Relaxed structures from a DFT study of the etch step (*N)2(*NH)Zr(NH2) + HF(g) + H2O(g) → (*N)2(*NH)ZrF + H2O(g) + NH3(g) (HF replacing NH2, with H2O as the proton's relay; Zr in place of the reacting Si atom; the site also has a dative bond to *NH) on β-Si3N4(0001) with 6.0 NH2 and 6.0 NH per nm²

They can include metastable forms, forms that only their symmetry keeps from distorting, and reference structures, such as a clean host or a free molecule. Many lattices were held, and may come from another functional. Learned potentials proposed many of the starting structures, and made any amorphous part.

A slab (1 F, 48 H, 69 N, 1 O, 44 Si and 1 Zr atoms), relaxed in r2SCAN+rVV10 with the first 60 atoms held:
164
Lattice="13.1581 0 0 -6.5791 11.3953 0 0 0 25" pbc="T T F"
H 10.907 0.976 6
H 6.859 1.361 6
H 1.971 1.461 6
H 4.328 4.775 6
H 0.28 5.159 6
H 8.55 5.26 6
H -2.251 8.573 6
H 6.859 8.958 6
H 1.971 9.058 6
H 4.546 1.866 6.36
H -0.657 2.727 6.36
H 9.269 3.005 6.359
H -2.033 5.664 6.36
H 5.922 6.525 6.36
H 2.689 6.803 6.359
H 4.546 9.463 6.36
H -0.657 10.323 6.36
H -3.89 10.602 6.359
N 8.772 0 7.197
Si 10.487 0.212 7.197
Si 7.731 1.379 7.197
Si 1.52 2.207 7.197
N -0.203 2.392 7.197
N 4.609 2.426 7.197
N 8.752 2.779 7.197
N 2.193 3.798 7.197
Si 3.908 4.011 7.197
Si 1.152 5.177 7.197
Si 8.099 6.006 7.197
N -1.97 6.225 7.197
N 6.376 6.191 7.197
N 2.173 6.577 7.197
N -4.386 7.597 7.197
Si -2.672 7.809 7.197
Si 7.731 8.975 7.197
Si 1.52 9.804 7.197
N -0.203 9.989 7.197
N 4.609 10.023 7.197
N -4.406 10.375 7.197
N 4.386 0 8.649
N 10.985 1.02 8.649
N 1.97 1.372 8.649
N 6.783 1.406 8.649
Si 5.059 1.591 8.649
Si -1.152 2.42 8.649
Si 9.251 3.586 8.649
N -2.193 3.799 8.649
N 4.406 4.818 8.649
N 0.203 5.205 8.649
N 8.549 5.171 8.649
Si -1.52 5.389 8.649
Si 5.427 6.218 8.649
Si 2.672 7.384 8.649
N 4.386 7.597 8.649
N -2.173 8.617 8.649
N 1.97 8.969 8.649
N 6.782 9.003 8.649
Si 5.059 9.188 8.649
Si -1.152 10.017 8.649
Si -3.908 11.183 8.649
N 8.768 0.014 10.136
Si 10.493 0.213 10.106
Si 7.734 1.405 10.107
Si 1.507 2.202 10.114
N -0.219 2.398 10.095
N 4.613 2.416 10.09
N 8.75 2.811 10.105
Si 3.911 4.007 10.112
Si 1.157 5.183 10.116
Si 8.08 5.999 10.103
N -1.947 6.215 10.101
N 6.355 6.191 10.099
N 2.18 6.592 10.097
N 8.769 7.582 10.13
Si -2.668 7.791 10.096
Si 7.737 8.968 10.096
Si 1.519 9.813 10.095
N -0.204 9.979 10.083
N 4.612 10.017 10.09
N -4.358 10.323 10.065
N 2.197 3.799 10.152
N 1.982 1.297 11.464
Si 5.051 1.562 11.524
N -2.173 8.607 11.545
Si -1.139 9.982 11.535
Si -3.876 11.167 11.482
N 10.976 1.023 11.556
N 6.781 1.44 11.57
Si -1.142 2.421 11.571
Si 9.254 3.626 11.564
N 4.414 4.8 11.582
N 0.234 5.207 11.585
N 8.529 5.198 11.572
Si -1.485 5.393 11.571
Si 5.412 6.216 11.563
Si 2.665 7.405 11.553
N 4.388 7.61 11.646
N 1.964 8.987 11.552
N 6.804 9.072 11.561
Si 5.074 9.202 11.552
N -2.165 11.357 11.606
N -2.19 3.814 11.651
N -0.152 2.391 12.94
N 4.415 2.368 12.898
N -2.019 6.282 12.939
N 6.432 6.289 12.937
N 2.16 6.538 12.934
N -0.144 10.002 12.925
N 4.547 10.066 12.928
Si 10.48 0.251 13.025
Si 7.732 1.387 13.014
N 8.75 2.755 12.955
Si 8.13 6.086 13.011
Si -2.674 7.852 13.016
Si 7.719 9.061 13.036
Si 1.552 9.816 13.013
N -4.412 10.488 12.999
Si 3.909 4.015 13.063
Si 1.155 5.137 13.074
N 8.762 0.018 13.187
N -4.384 7.693 13.163
N 2.243 3.85 13.38
Zr 1.747 1.8 13.464
H 9.524 2.684 13.62
H -2.411 5.653 13.641
H 6.113 7.005 13.592
H 4.161 9.432 13.627
H -3.608 10.302 13.609
H -0.553 10.595 13.64
H 4.919 2.028 13.709
H -0.596 2.916 13.694
H 2.866 6.61 13.66
N 10.904 1.124 14.45
N 6.719 1.422 14.45
H 5.529 5.107 14.389
N 8.697 5.27 14.424
N -2.248 8.786 14.415
N 2.09 8.986 14.433
N 6.717 8.983 14.435
H 8.44 4.298 14.532
N 4.66 4.595 14.508
N 0.131 5.155 14.456
H 6.045 9.74 14.494
H -0.545 5.891 14.587
H 1.701 8.068 14.603
H -1.266 8.873 14.637
H 11.888 1.21 14.687
H 6.509 2.359 14.787
H 4.173 0.693 15.004
F 0.699 1.098 15.138
H 7.138 0.907 15.216
H 4.058 5.067 15.169
H -2.792 8.567 15.241
H 10.368 0.845 15.262
N 3.361 1.237 15.292
H 0.528 4.819 15.321
H 8.584 5.785 15.287
H 7.267 8.978 15.29
H 2.093 9.547 15.275
H 3.732 2.101 15.684
H 2.902 0.709 16.035
H -5.449 11.231 16.111
O -4.96 10.592 16.683
H -5.347 10.696 17.557

A slab (1 F, 48 H, 69 N, 1 O, 44 Si and 1 Zr atoms), relaxed in r2SCAN+rVV10 with the first 60 atoms held:
164
Lattice="13.1581 0 0 -6.5791 11.3953 0 0 0 25" pbc="T T F"
H 10.907 0.976 6
H 6.859 1.361 6
H 1.971 1.461 6
H 4.328 4.775 6
H 0.28 5.159 6
H 8.55 5.26 6
H -2.251 8.573 6
H 6.859 8.958 6
H 1.971 9.058 6
H 4.546 1.866 6.36
H -0.657 2.727 6.36
H 9.269 3.005 6.359
H -2.033 5.664 6.36
H 5.922 6.525 6.36
H 2.689 6.803 6.359
H 4.546 9.463 6.36
H -0.657 10.323 6.36
H -3.89 10.602 6.359
N 8.772 0 7.197
Si 10.487 0.212 7.197
Si 7.731 1.379 7.197
Si 1.52 2.207 7.197
N -0.203 2.392 7.197
N 4.609 2.426 7.197
N 8.752 2.779 7.197
N 2.193 3.798 7.197
Si 3.908 4.011 7.197
Si 1.152 5.177 7.197
Si 8.099 6.006 7.197
N -1.97 6.225 7.197
N 6.376 6.191 7.197
N 2.173 6.577 7.197
N -4.386 7.597 7.197
Si -2.672 7.809 7.197
Si 7.731 8.975 7.197
Si 1.52 9.804 7.197
N -0.203 9.989 7.197
N 4.609 10.023 7.197
N -4.406 10.375 7.197
N 4.386 0 8.649
N 10.985 1.02 8.649
N 1.97 1.372 8.649
N 6.783 1.406 8.649
Si 5.059 1.591 8.649
Si -1.152 2.42 8.649
Si 9.251 3.586 8.649
N -2.193 3.799 8.649
N 4.406 4.818 8.649
N 0.203 5.205 8.649
N 8.549 5.171 8.649
Si -1.52 5.389 8.649
Si 5.427 6.218 8.649
Si 2.672 7.384 8.649
N 4.386 7.597 8.649
N -2.173 8.617 8.649
N 1.97 8.969 8.649
N 6.782 9.003 8.649
Si 5.059 9.188 8.649
Si -1.152 10.017 8.649
Si -3.908 11.183 8.649
N 8.768 0.017 10.137
Si 10.494 0.214 10.107
Si 7.733 1.407 10.108
Si 1.506 2.201 10.114
N -0.22 2.401 10.097
N 4.611 2.414 10.091
N 8.75 2.811 10.106
Si 3.911 4.004 10.111
Si 1.157 5.184 10.116
Si 8.08 5.999 10.103
N -1.95 6.214 10.098
N 6.354 6.189 10.1
N 2.181 6.592 10.098
N 8.768 7.582 10.13
Si -2.669 7.791 10.096
Si 7.738 8.968 10.095
Si 1.519 9.816 10.094
N -0.203 9.978 10.083
N 4.612 10.017 10.091
N -4.358 10.322 10.063
N 2.196 3.798 10.151
N 1.974 1.292 11.464
Si 5.048 1.555 11.526
Si 2.667 7.413 11.55
N -2.171 8.6 11.546
Si -1.139 9.977 11.534
Si -3.875 11.165 11.481
N 10.98 1.022 11.559
N 6.779 1.446 11.572
Si -1.145 2.424 11.575
Si 9.252 3.626 11.565
N 4.419 4.789 11.585
N 0.23 5.214 11.582
N 8.528 5.197 11.571
Si -1.49 5.396 11.569
Si 5.412 6.211 11.565
N 4.39 7.608 11.648
N 1.968 8.994 11.55
N 6.807 9.072 11.56
Si 5.077 9.202 11.553
N -2.164 11.352 11.597
N -2.192 3.816 11.651
N 4.386 2.342 12.905
N -2.022 6.279 12.938
N 6.43 6.28 12.941
N 2.154 6.555 12.932
N -0.141 10.006 12.922
N 4.551 10.067 12.928
Si 10.48 0.25 13.026
Si 7.73 1.389 13.018
N -0.162 2.409 12.957
N 8.75 2.756 12.956
Si 8.13 6.084 13.011
Si -2.674 7.851 13.022
Si 7.724 9.061 13.033
Si 1.553 9.82 13.013
N -4.398 10.481 12.995
Si 3.9 4.001 13.059
Si 1.152 5.155 13.066
N 8.763 0.022 13.191
N -4.386 7.689 13.161
N 2.233 3.87 13.364
Zr 1.73 1.813 13.457
H 9.521 2.689 13.624
H -2.416 5.651 13.639
H 6.108 6.996 13.597
H 4.187 9.433 13.638
H -3.588 10.294 13.598
H -0.557 10.594 13.638
H 4.85 1.951 13.721
H -0.58 3 13.678
H 2.849 6.643 13.666
N 6.713 1.428 14.447
H 5.563 5.019 14.362
N 8.698 5.269 14.423
N -2.246 8.775 14.41
N 2.089 8.989 14.436
N 6.72 8.975 14.434
N 10.912 1.121 14.452
H 8.436 4.301 14.548
N 4.666 4.561 14.515
N 0.125 5.17 14.453
H 6.092 9.764 14.539
H -0.547 5.914 14.567
H 1.674 8.083 14.614
H 11.902 1.196 14.667
H -1.277 8.908 14.655
H 6.483 2.364 14.771
F 0.785 0.86 15.063
H 4.096 5.158 15.101
H 7.129 0.925 15.222
H -2.856 8.745 15.216
H 10.399 0.818 15.271
H 0.569 4.913 15.323
H 8.627 5.796 15.283
H 7.293 8.903 15.271
H 2.1 9.559 15.272
N 3.169 1.862 15.484
H 3.857 2.617 15.507
H 3.63 0.977 15.687
H -4.952 11.012 15.842
H 2.504 2.006 16.237
O -4.356 10.404 16.338
H -4.627 10.501 17.255

A slab (1 F, 48 H, 69 N, 1 O, 44 Si and 1 Zr atoms), relaxed in r2SCAN+rVV10 with the first 60 atoms held:
164
Lattice="13.1581 0 0 -6.5791 11.3953 0 0 0 25" pbc="T T F"
H 10.907 0.976 6
H 6.859 1.361 6
H 1.971 1.461 6
H 4.328 4.775 6
H 0.28 5.159 6
H 8.55 5.26 6
H -2.251 8.573 6
H 6.859 8.958 6
H 1.971 9.058 6
H 4.546 1.866 6.36
H -0.657 2.727 6.36
H 9.269 3.005 6.359
H -2.033 5.664 6.36
H 5.922 6.525 6.36
H 2.689 6.803 6.359
H 4.546 9.463 6.36
H -0.657 10.323 6.36
H -3.89 10.602 6.359
N 8.772 0 7.197
Si 10.487 0.212 7.197
Si 7.731 1.379 7.197
Si 1.52 2.207 7.197
N -0.203 2.392 7.197
N 4.609 2.426 7.197
N 8.752 2.779 7.197
N 2.193 3.798 7.197
Si 3.908 4.011 7.197
Si 1.152 5.177 7.197
Si 8.099 6.006 7.197
N -1.97 6.225 7.197
N 6.376 6.191 7.197
N 2.173 6.577 7.197
N -4.386 7.597 7.197
Si -2.672 7.809 7.197
Si 7.731 8.975 7.197
Si 1.52 9.804 7.197
N -0.203 9.989 7.197
N 4.609 10.023 7.197
N -4.406 10.375 7.197
N 4.386 0 8.649
N 10.985 1.02 8.649
N 1.97 1.372 8.649
N 6.783 1.406 8.649
Si 5.059 1.591 8.649
Si -1.152 2.42 8.649
Si 9.251 3.586 8.649
N -2.193 3.799 8.649
N 4.406 4.818 8.649
N 0.203 5.205 8.649
N 8.549 5.171 8.649
Si -1.52 5.389 8.649
Si 5.427 6.218 8.649
Si 2.672 7.384 8.649
N 4.386 7.597 8.649
N -2.173 8.617 8.649
N 1.97 8.969 8.649
N 6.782 9.003 8.649
Si 5.059 9.188 8.649
Si -1.152 10.017 8.649
Si -3.908 11.183 8.649
N 8.764 0.02 10.142
Si 10.491 0.214 10.107
Si 7.727 1.411 10.114
Si 1.509 2.211 10.093
N -0.219 2.398 10.106
N 4.608 2.411 10.101
N 8.754 2.81 10.108
N 2.198 3.804 10.146
Si 3.916 4.006 10.113
Si 1.159 5.191 10.114
Si 8.084 5.998 10.102
N -1.95 6.211 10.099
N 6.36 6.191 10.093
N 2.182 6.595 10.1
N 8.77 7.58 10.129
Si -2.668 7.791 10.098
Si 7.735 8.96 10.095
Si 1.518 9.816 10.096
N -0.204 9.981 10.083
N 4.61 10.019 10.09
N -4.358 10.312 10.055
N 2.006 1.286 11.417
Si 5.035 1.559 11.549
N -2.17 8.6 11.545
Si -1.138 9.975 11.538
Si -3.869 11.144 11.47
N 10.984 1.016 11.564
N 6.768 1.457 11.58
Si -1.142 2.411 11.59
Si 9.258 3.625 11.568
N 4.436 4.792 11.58
N 0.233 5.216 11.582
N 8.541 5.198 11.568
Si -1.489 5.396 11.571
Si 5.423 6.22 11.559
Si 2.672 7.416 11.556
N 4.393 7.61 11.638
N 1.964 8.992 11.552
N 6.804 9.071 11.558
Si 5.076 9.203 11.553
N -2.165 11.35 11.604
N -2.18 3.809 11.665
N 4.342 2.335 12.948
N -2.017 6.279 12.939
N 6.446 6.294 12.921
N -0.144 10.005 12.923
N 4.545 10.064 12.932
Si 10.464 0.243 13.025
Si 7.726 1.393 13.023
N -0.167 2.357 13.005
N 8.748 2.756 12.953
Si 8.138 6.087 13.008
N 2.177 6.568 12.951
Si -2.667 7.854 13.03
Si 7.721 9.052 13.034
Si 1.546 9.815 13.018
N -4.42 10.48 12.977
Si 3.93 4.042 13.067
Si 1.162 5.185 13.059
N 8.753 0.019 13.184
N -4.378 7.691 13.156
N 2.247 3.888 13.312
Zr 1.797 1.879 13.35
H 9.51 2.691 13.632
H -0.481 3.094 13.647
H -2.419 5.653 13.639
H 2.929 6.539 13.639
H 6.104 6.971 13.606
H 4.148 9.426 13.623
H -3.623 10.339 13.607
H -0.566 10.58 13.646
H 4.808 1.957 13.774
N 0.128 5.129 14.441
H 5.56 5.099 14.395
N 8.699 5.27 14.422
N -2.234 8.76 14.418
N 2.101 9.004 14.436
N 6.729 8.98 14.437
N 10.864 1.13 14.451
N 6.722 1.424 14.454
N 4.6 4.785 14.452
H 6.035 9.714 14.505
H 11.833 1.366 14.613
H 8.418 4.309 14.555
H -0.553 5.867 14.557
H 1.793 8.055 14.597
H -1.268 8.9 14.666
H 6.464 2.35 14.785
H 7.148 0.922 15.224
F 2.063 1.15 15.238
H -2.857 8.795 15.215
H 10.412 0.798 15.293
H 4.419 4.277 15.316
H 0.611 4.928 15.306
H 8.636 5.805 15.278
H 7.291 8.969 15.285
H 2.097 9.553 15.285
H -4.376 10.947 15.966
H 3.422 2.044 16.392
O -4.26 10.086 16.414
H 4.984 1.661 16.576
N 4.322 2.423 16.682
H -4.303 10.295 17.351
H 4.262 2.619 17.676

A slab (1 F, 48 H, 69 N, 1 O, 44 Si and 1 Zr atoms), relaxed in r2SCAN+rVV10 with the first 60 atoms held:
164
Lattice="13.1581 0 0 -6.5791 11.3953 0 0 0 25" pbc="T T F"
H 10.907 0.976 6
H 6.859 1.361 6
H 1.971 1.461 6
H 4.328 4.775 6
H 0.28 5.159 6
H 8.55 5.26 6
H -2.251 8.573 6
H 6.859 8.958 6
H 1.971 9.058 6
H 4.546 1.866 6.36
H -0.657 2.727 6.36
H 9.269 3.005 6.359
H -2.033 5.664 6.36
H 5.922 6.525 6.36
H 2.689 6.803 6.359
H 4.546 9.463 6.36
H -0.657 10.323 6.36
H -3.89 10.602 6.359
N 8.772 0 7.197
Si 10.487 0.212 7.197
Si 7.731 1.379 7.197
Si 1.52 2.207 7.197
N -0.203 2.392 7.197
N 4.609 2.426 7.197
N 8.752 2.779 7.197
N 2.193 3.798 7.197
Si 3.908 4.011 7.197
Si 1.152 5.177 7.197
Si 8.099 6.006 7.197
N -1.97 6.225 7.197
N 6.376 6.191 7.197
N 2.173 6.577 7.197
N -4.386 7.597 7.197
Si -2.672 7.809 7.197
Si 7.731 8.975 7.197
Si 1.52 9.804 7.197
N -0.203 9.989 7.197
N 4.609 10.023 7.197
N -4.406 10.375 7.197
N 4.386 0 8.649
N 10.985 1.02 8.649
N 1.97 1.372 8.649
N 6.783 1.406 8.649
Si 5.059 1.591 8.649
Si -1.152 2.42 8.649
Si 9.251 3.586 8.649
N -2.193 3.799 8.649
N 4.406 4.818 8.649
N 0.203 5.205 8.649
N 8.549 5.171 8.649
Si -1.52 5.389 8.649
Si 5.427 6.218 8.649
Si 2.672 7.384 8.649
N 4.386 7.597 8.649
N -2.173 8.617 8.649
N 1.97 8.969 8.649
N 6.782 9.003 8.649
Si 5.059 9.188 8.649
Si -1.152 10.017 8.649
Si -3.908 11.183 8.649
N 8.765 0.02 10.134
Si 10.49 0.214 10.107
Si 7.725 1.409 10.116
Si 1.51 2.211 10.095
N -0.219 2.398 10.107
N 4.608 2.413 10.098
N 8.752 2.81 10.109
N 2.197 3.804 10.146
Si 3.915 4.005 10.109
Si 1.159 5.191 10.113
Si 8.084 5.996 10.104
N -1.953 6.209 10.099
N 6.36 6.192 10.094
N 2.182 6.596 10.1
N 8.769 7.579 10.131
Si -2.668 7.79 10.097
Si 7.735 8.961 10.095
Si 1.519 9.818 10.095
N -0.204 9.98 10.085
N 4.611 10.019 10.091
N -4.36 10.314 10.056
N 2.012 1.291 11.421
Si 5.037 1.566 11.55
N -2.173 8.603 11.544
Si -1.139 9.98 11.54
Si -3.868 11.147 11.47
N 10.985 1.014 11.563
N 6.768 1.451 11.578
Si -1.139 2.406 11.594
Si 9.252 3.617 11.575
N 4.43 4.801 11.572
N 0.229 5.217 11.58
N 8.54 5.195 11.57
Si -1.494 5.388 11.568
Si 5.421 6.222 11.558
Si 2.67 7.42 11.554
N 4.392 7.613 11.642
N 1.966 8.995 11.55
N 6.803 9.068 11.56
Si 5.075 9.206 11.556
N -2.166 11.354 11.606
N -2.183 3.802 11.67
N 4.352 2.352 12.949
N -2.02 6.273 12.935
N 6.441 6.281 12.926
N 2.166 6.577 12.95
N -0.145 9.997 12.927
N 4.555 10.068 12.94
Si 10.461 0.244 13.024
Si 7.711 1.387 13.04
N -0.16 2.35 13.007
N 8.734 2.757 12.967
Si 8.134 6.081 13.01
Si -2.672 7.846 13.019
Si 7.723 9.052 13.031
Si 1.547 9.817 13.017
N -4.419 10.477 12.974
Si 3.921 4.046 13.052
Si 1.155 5.191 13.057
N 8.753 0.017 13.161
N -4.382 7.686 13.159
N 2.243 3.9 13.314
Zr 1.811 1.885 13.359
H 9.508 2.67 13.631
H -2.428 5.649 13.633
H 2.925 6.543 13.63
H 6.096 6.956 13.611
H 4.155 9.433 13.631
H -3.626 10.346 13.611
H 4.93 2.033 13.74
H -0.486 3.078 13.653
H -0.6 10.467 13.702
N 10.85 1.137 14.448
N 6.702 1.481 14.441
N 4.555 4.824 14.441
N 0.125 5.134 14.442
N 8.701 5.271 14.425
N -2.225 8.741 14.413
N 2.103 9.014 14.443
N 6.742 8.982 14.448
H 8.461 4.296 14.543
H 5.526 5.099 14.486
H 6.058 9.725 14.534
H 11.815 1.366 14.635
H -0.566 5.862 14.558
H 1.797 8.064 14.602
H -1.252 8.839 14.655
H 6.703 2.364 14.936
H 6.62 0.705 15.097
F 2.119 1.175 15.232
H -2.834 8.742 15.22
H 10.356 0.847 15.281
H 4.173 4.536 15.331
H 0.597 4.916 15.309
H 8.629 5.795 15.287
H 7.311 8.939 15.288
H 2.046 9.581 15.279
H -4.096 11.114 16.002
O -3.846 10.303 16.498
H -1.64 10.552 16.464
N -0.622 10.62 16.518
H -0.275 9.668 16.587
H -4.215 10.443 17.375
H -0.411 11.059 17.409

A slab (1 F, 48 H, 69 N, 1 O, 44 Si and 1 Zr atoms), relaxed in r2SCAN+rVV10 with the first 60 atoms held:
164
Lattice="13.1581 0 0 -6.5791 11.3953 0 0 0 25" pbc="T T F"
H 10.907 0.976 6
H 6.859 1.361 6
H 1.971 1.461 6
H 4.328 4.775 6
H 0.28 5.159 6
H 8.55 5.26 6
H -2.251 8.573 6
H 6.859 8.958 6
H 1.971 9.058 6
H 4.546 1.866 6.36
H -0.657 2.727 6.36
H 9.269 3.005 6.359
H -2.033 5.664 6.36
H 5.922 6.525 6.36
H 2.689 6.803 6.359
H 4.546 9.463 6.36
H -0.657 10.323 6.36
H -3.89 10.602 6.359
N 8.772 0 7.197
Si 10.487 0.212 7.197
Si 7.731 1.379 7.197
Si 1.52 2.207 7.197
N -0.203 2.392 7.197
N 4.609 2.426 7.197
N 8.752 2.779 7.197
N 2.193 3.798 7.197
Si 3.908 4.011 7.197
Si 1.152 5.177 7.197
Si 8.099 6.006 7.197
N -1.97 6.225 7.197
N 6.376 6.191 7.197
N 2.173 6.577 7.197
N -4.386 7.597 7.197
Si -2.672 7.809 7.197
Si 7.731 8.975 7.197
Si 1.52 9.804 7.197
N -0.203 9.989 7.197
N 4.609 10.023 7.197
N -4.406 10.375 7.197
N 4.386 0 8.649
N 10.985 1.02 8.649
N 1.97 1.372 8.649
N 6.783 1.406 8.649
Si 5.059 1.591 8.649
Si -1.152 2.42 8.649
Si 9.251 3.586 8.649
N -2.193 3.799 8.649
N 4.406 4.818 8.649
N 0.203 5.205 8.649
N 8.549 5.171 8.649
Si -1.52 5.389 8.649
Si 5.427 6.218 8.649
Si 2.672 7.384 8.649
N 4.386 7.597 8.649
N -2.173 8.617 8.649
N 1.97 8.969 8.649
N 6.782 9.003 8.649
Si 5.059 9.188 8.649
Si -1.152 10.017 8.649
Si -3.908 11.183 8.649
N 8.765 0.019 10.137
Si 10.491 0.214 10.108
Si 7.726 1.409 10.112
Si 1.509 2.206 10.097
N -0.219 2.4 10.105
N 4.609 2.412 10.099
N 8.753 2.808 10.105
N 2.196 3.803 10.148
Si 3.914 4.005 10.112
Si 1.159 5.19 10.116
Si 8.083 5.996 10.103
N -1.952 6.212 10.098
N 6.361 6.193 10.093
N 2.182 6.597 10.1
N 8.772 7.578 10.133
Si -2.667 7.792 10.098
Si 7.738 8.96 10.094
Si 1.518 9.817 10.096
N -0.206 9.98 10.085
N 4.614 10.02 10.092
N -4.353 10.308 10.055
N 2.001 1.28 11.416
Si 5.037 1.565 11.548
Si -1.137 9.981 11.542
Si -3.874 11.145 11.474
N 10.983 1.015 11.563
N 6.769 1.453 11.577
Si -1.141 2.408 11.589
Si 9.256 3.618 11.565
N 4.435 4.796 11.574
N 0.227 5.226 11.587
N 8.536 5.191 11.567
Si -1.496 5.39 11.565
Si 5.421 6.219 11.557
Si 2.676 7.424 11.551
N 4.397 7.614 11.638
N -2.167 8.599 11.551
N 1.965 8.997 11.552
N 6.809 9.061 11.56
Si 5.082 9.206 11.556
N -2.167 11.354 11.615
N -2.183 3.805 11.658
N 4.356 2.365 12.936
N -2.034 6.259 12.94
N 6.438 6.273 12.926
N 2.181 6.587 12.947
N -0.147 10.002 12.933
N 4.563 10.069 12.937
Si 10.47 0.244 13.029
Si 7.724 1.388 13.024
N -0.174 2.371 13.004
N 8.749 2.751 12.951
Si 8.129 6.067 13.012
Si -2.672 7.841 13.02
Si 7.727 9.039 13.032
Si 1.55 9.815 13.022
N -4.421 10.459 12.972
Si 3.929 4.062 13.07
Si 1.164 5.208 13.057
N 8.756 0.018 13.18
N -4.381 7.67 13.174
N 2.248 3.919 13.306
Zr 1.814 1.919 13.354
H 9.515 2.677 13.625
H -2.475 5.631 13.616
H 2.94 6.551 13.626
H 6.09 6.95 13.605
H 4.172 9.432 13.632
H -3.638 10.348 13.623
H -0.554 10.607 13.641
H -0.564 3.044 13.666
H 4.781 1.959 13.77
N 6.71 1.417 14.442
N 8.696 5.243 14.419
H -0.576 5.929 14.439
N -2.226 8.747 14.426
N 2.112 9.012 14.44
N 6.736 8.957 14.439
N 10.862 1.129 14.457
H 8.433 4.274 14.535
N 4.54 4.79 14.479
N 0.17 5.243 14.49
H 5.475 5.146 14.58
H 1.815 8.063 14.614
H -1.238 8.877 14.599
H 6.074 9.705 14.598
H 11.829 1.336 14.661
H 6.448 2.338 14.78
H 7.076 0.884 15.221
H 10.359 0.848 15.288
H 3.984 4.747 15.325
H 0.773 5.462 15.283
H 8.629 5.756 15.289
H -2.699 8.441 15.267
H 7.222 8.707 15.29
H 2.127 9.565 15.285
N 2.063 1.213 15.367
H 1.981 0.231 15.611
H 0.044 3.657 15.723
H 2.744 1.616 16.007
H 0.848 2.337 16.083
O 0.42 3.154 16.476
H 1.598 4.007 16.688
F 2.373 4.633 16.702

A slab (1 F, 48 H, 69 N, 1 O, 44 Si and 1 Zr atoms), relaxed in r2SCAN+rVV10 with the first 60 atoms held:
164
Lattice="13.1581 0 0 -6.5791 11.3953 0 0 0 25" pbc="T T F"
H 10.907 0.976 6
H 6.859 1.361 6
H 1.971 1.461 6
H 4.328 4.775 6
H 0.28 5.159 6
H 8.55 5.26 6
H -2.251 8.573 6
H 6.859 8.958 6
H 1.971 9.058 6
H 4.546 1.866 6.36
H -0.657 2.727 6.36
H 9.269 3.005 6.359
H -2.033 5.664 6.36
H 5.922 6.525 6.36
H 2.689 6.803 6.359
H 4.546 9.463 6.36
H -0.657 10.323 6.36
H -3.89 10.602 6.359
N 8.772 0 7.197
Si 10.487 0.212 7.197
Si 7.731 1.379 7.197
Si 1.52 2.207 7.197
N -0.203 2.392 7.197
N 4.609 2.426 7.197
N 8.752 2.779 7.197
N 2.193 3.798 7.197
Si 3.908 4.011 7.197
Si 1.152 5.177 7.197
Si 8.099 6.006 7.197
N -1.97 6.225 7.197
N 6.376 6.191 7.197
N 2.173 6.577 7.197
N -4.386 7.597 7.197
Si -2.672 7.809 7.197
Si 7.731 8.975 7.197
Si 1.52 9.804 7.197
N -0.203 9.989 7.197
N 4.609 10.023 7.197
N -4.406 10.375 7.197
N 4.386 0 8.649
N 10.985 1.02 8.649
N 1.97 1.372 8.649
N 6.783 1.406 8.649
Si 5.059 1.591 8.649
Si -1.152 2.42 8.649
Si 9.251 3.586 8.649
N -2.193 3.799 8.649
N 4.406 4.818 8.649
N 0.203 5.205 8.649
N 8.549 5.171 8.649
Si -1.52 5.389 8.649
Si 5.427 6.218 8.649
Si 2.672 7.384 8.649
N 4.386 7.597 8.649
N -2.173 8.617 8.649
N 1.97 8.969 8.649
N 6.782 9.003 8.649
Si 5.059 9.188 8.649
Si -1.152 10.017 8.649
Si -3.908 11.183 8.649
N 8.768 0.021 10.139
Si 10.494 0.216 10.11
Si 7.727 1.409 10.112
Si 1.506 2.206 10.099
N -0.222 2.399 10.108
N 4.61 2.412 10.097
N 8.754 2.808 10.106
N 2.197 3.8 10.15
Si 3.914 4.004 10.113
Si 1.158 5.188 10.12
Si 8.081 5.997 10.102
N -1.949 6.211 10.1
N 6.358 6.191 10.095
N 2.182 6.595 10.098
N 8.77 7.578 10.132
Si -2.667 7.789 10.096
Si 7.736 8.96 10.093
Si 1.52 9.819 10.095
N -0.204 9.98 10.083
N 4.613 10.02 10.09
N -4.356 10.31 10.054
N 1.995 1.278 11.423
Si 5.037 1.559 11.543
Si 2.668 7.422 11.548
N -2.171 8.601 11.546
Si -1.138 9.978 11.537
Si -3.873 11.144 11.47
N 10.988 1.013 11.572
N 6.77 1.451 11.576
Si -1.138 2.412 11.6
Si 9.258 3.624 11.56
N 4.434 4.79 11.581
N 0.236 5.22 11.59
N 8.533 5.194 11.567
Si -1.483 5.393 11.571
Si 5.415 6.217 11.557
N 4.391 7.611 11.638
N 1.965 8.999 11.55
N 6.804 9.062 11.557
Si 5.076 9.202 11.551
N -2.166 11.35 11.607
N -2.183 3.809 11.665
N 4.34 2.349 12.919
N 8.738 2.751 12.942
N -2.036 6.27 12.935
N 6.435 6.289 12.928
N 2.156 6.589 12.937
N -0.153 9.995 12.931
N 4.549 10.061 12.931
Si 10.461 0.234 13.032
Si 7.717 1.383 13.026
N -0.181 2.375 13.024
Si 8.128 6.073 13.008
Si -2.675 7.846 13.016
Si 7.723 9.044 13.029
Si 1.542 9.808 13.023
N -4.416 10.457 12.968
Si 3.92 4.041 13.071
Si 1.156 5.205 13.09
N 8.748 0.013 13.185
N -4.384 7.676 13.17
N 2.244 3.909 13.34
Zr 1.814 1.892 13.366
H -0.46 3.149 13.636
H -2.445 5.64 13.625
H 6.115 7.009 13.579
H 4.174 9.422 13.632
H -3.622 10.316 13.6
H -0.557 10.602 13.64
H 9.462 2.776 13.654
H 2.847 6.666 13.678
H 4.737 1.944 13.766
N 6.71 1.42 14.443
H 5.502 5.203 14.429
N 8.68 5.248 14.424
N -2.244 8.763 14.423
N 2.087 9 14.448
N 6.723 8.957 14.43
N 10.928 1.001 14.51
H 11.649 1.713 14.462
N 4.655 4.656 14.487
N 0.191 5.247 14.49
H 8.33 4.311 14.574
H -0.614 5.844 14.571
H -1.255 8.878 14.606
H 6.054 9.704 14.563
H 1.697 8.095 14.67
H 6.384 2.327 14.761
H 7.065 0.899 15.235
H 10.193 1.254 15.155
H 0.27 4.567 15.233
N 2.254 1.063 15.302
H 4.068 4.895 15.271
H 8.624 5.791 15.276
H -2.722 8.447 15.259
H 7.226 8.782 15.291
H 2.158 9.585 15.271
H 2.804 0.224 15.457
H 12.309 0.364 15.794
H 0.714 0.573 15.979
H 2.492 1.71 16.053
F -0.36 2.976 16.331
O -0.167 0.55 16.473
H -0.298 1.987 16.49
